First-principles data

Formula  Space group  Case  Theory  Remark  Result
FeCrWO6  P42nm  temperature: 300  HSE06  without scattering by spins  lattice thermal conductivity in its best direction at 300 K by the Boltzmann equation in HSE06 8.20 W/(m K); mean lattice thermal conductivity with one isotope of each element at 300 K by the Boltzmann equation in HSE06 7.99 W/(m K); lattice thermal conductivity along a at 300 K by the Boltzmann equation in HSE06 8.20 W/(m K); lattice thermal conductivity along b at 300 K by the Boltzmann equation in HSE06 8.20 W/(m K); lattice thermal conductivity along c at 300 K by the Boltzmann equation in HSE06 7.48 W/(m K)
SmAgO₂  R-3m  -  HSE06  -  lattice thermal conductivity in its best direction at 300 K by the Boltzmann equation in HSE06 19.79 W/(m K)